compound, symmetry, system, theory, remark, result
gas-phase ligand exchange Co(acac)2 + AlH(CH3)2 → CoH(acac) + Al(acac)(CH3)2, -, acac: acetylacetonate, r2SCAN-D4//ωB97X-D3(BJ), not checked against measurements, Δ_rH(298 K) -72.7 kJ mol⁻¹
Pca2₁ HfO2 with Y on 6.25% and Ta on 6.25% of the cation sites, -, "(001)-oriented film at -2% epitaxial strain, biaxial, one Hf28Y2Ta2O64 special quasirandom structure, uniform switching through the Pbcm phase, oxygen ions passing through the cation planes", HSE06 on r2SCAN+rVV10 geometries, not checked against measurements, activation barrier for ferroelectric switching 161.5 meV per formula unit
cubic Ge, "Fd-3m, cubic", "Hf dopant at an Ge lattice site, 1/2⟨110⟩{001} Lomer edge dislocation,, Burgers vector 1/2⟨110⟩, line along ⟨110⟩, glide plane (001), core structure: 5/7 ring, one defect per 16.1 Å of line", HSE06 on r2SCAN geometries, not checked against measurements; an electronic state is unsure; the crystal between the cell's cores is strongly sheared, "thermodynamically stable defect charge state at the core, E_F at 12% of the band gap above the VBM 0.00 e; ground-state charge of the defect in bulk material away from the dislocation, Fermi level 12% of the gap above the valence band edge 0.00 e"
sinoite (N2OSi2), -, "Co_Si, charge +1, spin 3, about C1 symmetry, nucleus: N with 2 Si at 1.75 to 1.76 Å and 1 Co at 1.91 Å, 1.91 Å from the atom with the most spin", HSE, -, smallest-magnitude principal value of the ¹⁴N hyperfine tensor 4.13 MHz; intermediate-magnitude principal value of the ¹⁴N hyperfine tensor 8.19 MHz; largest-magnitude principal component of the nitrogen-14 hyperfine interaction 20.2 MHz; core-polarization contribution to the ¹⁴N isotropic hyperfine coupling constant -6.44 MHz
otherwise clean Si0.5Ge0.5(001)-2×1 with its in-plane lattice constant fixed to that of Si (strain −2.0%), -, "reaction SiH2Cl* → SiH2* + Cl* (decomposition of an adsorbed fragment; the group's Cl moves to a surface Si atom that is three or more bonds from its site, and its Si atom bonds to a surface Si atom that is two bonds from its site) at the two atoms of one dimer (Si-SiH2Cl and Si-Cl), periodic surface cell, 2.36 nm²", r2SCAN+rVV10, "this method missed its lab check on barriers; a state with two lone dangling bonds may have a lower, spin-polarized form; one random arrangement of the alloy; the reference surface relaxed to a lower form", E_a 0.60 eV; activation energy for the back reaction 1.19 eV
the gas-phase ligand exchange WBr5 + SiH2I2 → WBr4I + SiH2BrI, -, -, PW6B95-D3(BJ)//ωB97X-D3(BJ), not checked against measurements; strong spin-orbit coupling is left out, ΔH‡(298 K) relative to separated reactants on the doublet surface 38.5 kJ mol⁻¹
InP, -, "Li_In, charge -2, Td symmetry, local vibrational mode: the 3rd highest of 3, 3-fold degenerate, in a phonon gap", HSE06 at r2SCAN's lattice, "its lab check passed, but had no case like this", "harmonic vibrational frequency (64-site supercell, single k-point) 235 cm^-1"
monoclinic HfO2, -, "W_Hf-Sr_Hf, charge -2, spin 1, about C1 symmetry, nucleus: Hf with 7 O at 2.06 to 2.26 Å, 3.4 Å from the atom with the most spin", HSE, hardly checked against measurements for such a metal; the isotropic part lacks core polarization, A_iso(¹⁷⁷Hf) 6.32 MHz; ¹⁷⁷Hf anisotropic hyperfine parameter b (A∥ = a + 2b) -0.20 MHz